compound & system & method & remark & result \\
\hline
SiH2Cl2 on Ru/Si-terminated RuSi(110) (CsCl type) with 12.3 O/nm² precoverage & 0.97 nm² cell & RPBE//rev-vdW-DF2 & the same calculation in rev-vdW-DF2 missed its lab check on clean surfaces; the surface itself rearranges; it may split as it lands; the layer has a lower arrangement that the search missed; the search may have missed a lower arrangement of the layer; may include a further rebuilding of the surface & adsorbate binding energy (negative = attractive) 0.22 eV \\
oxygen vacancy near the interface of silicon (110) with SiO2 & 2.6 Å into the amorphous SiO2 from interface 2, at a site bonded to 2 Si & HSE06 & one site in one model; the carrier is trapped on other atoms nearby; its rebonding leaves an atom further out short of a bond & minimum silicon–silicon separation across the vacancy in the +1 charge state 4.95 Å; Hirshfeld spin population of the most spin-polarized atom, Si, charge state +1 0.53 Bohr magnetons \\